DFT results

Calculations on copper zinc tin sulphide [I4̄2m] (+0.5% uniaxial strain along [001]) with GGA-PBE yield a mean transverse strain of -0.187 %.
Calculations on CaHfAg₂Sn₄ [P4/mmm] (-1% uniaxial strain along [110]) with GGA-PBEsol yield a mean transverse strain of 0.271 %.